## CuGa5O8 (space group F-43m), Cl substituting for O (next to 4 Ga), 1 in 16
HSE06 hybrid DFT results
density of states within about 0.4 eV of the Fermi level: 0.026 states/eV per atom
spin polarisation near the Fermi level: 37.75 %
net spin moment of the cell: 0.892 μB
largest spin moment on one atom: 0.283 μB

## CoLaC (space group P42/mmc, No. 131)
rMGGAC results
density of states within about 0.4 eV of the Fermi level: 0.677 states/eV per atom

## Mo2TiS6 (space group Cm, No. 8), Sb substitutional on Mo (Sb_Mo) (site 2 of 2), sublattice concentration 1/6
r2SCAN meta-GGA results
density of states within about 0.4 eV of the Fermi level: 0.317 states/eV per atom

## Mg3Y2Si2 (space group P-1, No. 2)
r²SCAN-L results
density of states within about 0.4 eV of the Fermi level: 0.475 states/eV per atom